P-1 HfZrO4(001) on Im-3m Mo(100); r2SCAN+rVV10 (remark: an idealized interface; this method failed its lab check); inverse interface capacitance with frozen ions -1.8 m²/F; added equivalent oxide thickness with frozen ions -0.6 Å
cubic PdCu₃(100) on a trigonal Hf₂N₂S(01-11) substrate; r2SCAN+rVV10 (remark: this method failed a lab check: work of separation); work of separation 1.79 J/m²
ScAs/AlGaSb₂(001) Schottky junction; r2SCAN; interface energy 0.93 J/m²
Cr(110) on LiYF4(112) (scheelite structure); r2SCAN+rVV10 with HSE06 band edges; electron barrier 3.65 eV